Simulation summary

## NbNaKOF₅ (space group P4/nmm)
HSE results
computed energy band gap: 6.50 eV

## Al2VO5 (space group Cmcm)
HSE results
computed energy band gap: 2.24 eV